Calculated properties

Calculations on Sr3Al2O5Cl2 (P212121) with r²SCAN yield a r²SCAN bandgap excluding SOC of 4.96 eV.

With r²SCAN, we obtain for ordered BaSe₀.₇₅S₀.₂₅ (Pmmm) a r²SCAN bandgap excluding SOC of 2.38 eV.